Simulation summary

| Formula | Space group | Functional | Result |
|---|---|---|---|
| strontium silver gold antimonide (Sr₂AgAu₄Sb₃) | #115 | r2SCAN+rVV10 | resistivity–mean free path product along the worst axis 37.0 ×10⁻¹⁶ Ω m² |
| barium germanide (Ba₂Ge₃) | #63 | r²SCAN | resistivity–mean free path product along the worst axis 145 ×10⁻¹⁶ Ω m² |
| Fe-Pt compound Fe₅Pt₃ | #65 | r²SCAN | resistivity–mean free path product along the worst axis 13.1 ×10⁻¹⁶ Ω m²; degree of spin polarization of the current 57 % |
| strontium bismuth nitride (Sr₄Bi₂N) | #139 | r2SCAN+rVV10 | resistivity–mean free path product along the worst axis 58.6 ×10⁻¹⁶ Ω m² |
| AgZn4Al2 | R-3m | r²SCAN | resistivity–mean free path product along the worst axis 9.05 ×10⁻¹⁶ Ω m² |
| Pt-Cu-Sn compound Pt₆Cu₅Sn | #65 | r²SCAN | resistivity–mean free path product along the worst axis 11.1 ×10⁻¹⁶ Ω m² |
| Mg-Ni-Ir compound Mg₄NiIr | #123 | r²SCAN | resistivity–mean free path product along the worst axis 17.0 ×10⁻¹⁶ Ω m² |
| Sc-Co-Al compound ScCo₆Al₅ | #65 | r²SCAN | resistivity–mean free path product along the worst axis 34.0 ×10⁻¹⁶ Ω m² |